{"formula": "Ge(110), with one H on each top Ge atom", "case": "etch step (*Ge)(*GeH)2Ge• + XeF2(g) → (*Ge)(*GeH)2GeF + XeF(g) (the dangling bond taking F from XeF2), 1.36 nm² cell", "xc": "HSE06-D3(BJ)//r2SCAN+rVV10", "remark": "its k-points omit Γ, so the gap may be too wide", "calculated energy gap Eg of the thin slab with its surface states prior to the reaction [eV]": 1.14, "energy of the highest occupied state of the initial slab, referenced to vacuum [eV]": -5.04, "lowest unoccupied orbital energy of the initial slab on the absolute vacuum scale [eV]": -3.90}
{"formula": "β-Si3N4(0001) terminated with 6.0 NH2 and 6.0 NH groups per nm²", "case": "reaction N-Si(NCO)3* + NH3 → N-Si(NCO)2(NH2)* + HNCO (co-reactant's ligand exchange; following N-H* + Si(NCO)4 → N-Si(NCO)3* + HNCO; the grafted Si is bonded to one NH of the surface), 1.50 nm² cell", "xc": "HSE06-D3(BJ)//r2SCAN+rVV10", "calculated initial band gap Eg of the thin slab with its surface states [eV]": 4.52, "energy of the slab's highest occupied state with respect to vacuum prior to reaction [eV]": -5.53, "position of the initial slab's lowest empty electronic state relative to E_vac [eV]": -1.01}
{"formula": "hydroxylated (101) face of α-cristobalite (SiO2) bearing 4.9 Q³ silanols per nm²", "case": "etch step (*O)3SnF + HF(g) → (*O)2SnF2···*OH (HF adding across the Sn-O back bond; Sn in place of the reacting Si atom), 1.63 nm² cell", "xc": "HSE06-D3(BJ)//r2SCAN+rVV10", "remark": "the product has a lower form", "calculated Eg of the thin slab with adsorbed products, surface states included [eV]": 6.09}
{"formula": "H/Si(110) at a coverage of one H on every top-layer Si atom", "case": "etch step (*Si)SiCl3 → *SiCl + SiCl2(g) (SiCl2 leaving; once the site has reacted with 2 HCl), 1.25 nm² cell", "xc": "HSE06-D3(BJ)//r2SCAN+rVV10", "remark": "its k-points omit Γ, so the gap may be too wide; other bonds change too", "calculated transition-state bandgap of the thin slab with surface states [eV]": 2.15}